Computed values

With LDA, we obtain for Cu1 Ni1 O2 [C2/m, #12] a total magnetic moment per atom of 0.24 μB/atom.